Li6Be3Si2Ge in Imm2 was studied in GGA-PBEsol, where its B0 equals 65 GPa.

RuPdAs in F-43m was studied in GGA-PBEsol, where its B0 equals 201 GPa.

SbAlO3 in R3m was studied in r2SCAN meta-GGA, where its B0 equals 118 GPa.

MgBeSnPbP4 in I-4 was studied in SevenNet-0 (machine-learned potential), where its B0 equals 57 GPa.

Within PET-MAD-S 1.6+D3(BJ) (machine-learned potential), MgTa2Se3S in Pmn21 is found to have a B0 of 82 GPa.

Within PET-MAD-S 1.6 (machine-learned potential), YZn4Ga2 in Cmmm is found to have a B0 of 80 GPa.

Within GGA-PBEsol, Sc3Co2Pd in P4/mmm is found to have a B0 of 102 GPa.

CuPd5AuSn in Amm2 was studied in PET-MAD-S 1.6 (machine-learned potential), where its B0 equals 151 GPa.

NiNbO4 in C2/m was studied in MACE-MPA-0 (machine-learned potential), where its B0 equals 141 GPa.

BaIr2As2 in I4/mmm was studied in GGA-PBEsol, where its B0 equals 96 GPa.

Within GGA-PBEsol, Cu2SiO3 in Cmc21 (remark: doubtful: it relaxed to a cell whose proportions differ from the given one's by over 8%) is found to have a B0 of 66 GPa.

Li3Hg2In3Se3S5 in P1 was studied in r2SCAN meta-GGA, where its B0 equals 41 GPa.

Within PET-OMAD-S (machine-learned potential), La2Y2Al3Ga in P-4m2 is found to have a B0 of 58 GPa.

Ca3Bi3As2PSe3 in Cm was studied in r2SCAN meta-GGA, where its B0 equals 54 GPa.

Within PET-OMat-S (machine-learned potential), ZrTa2SiC4 in P3m1 is found to have a B0 of 176 GPa.

In7P6As in Cm was studied in PET-OMat-S (machine-learned potential), where its B0 equals 57 GPa.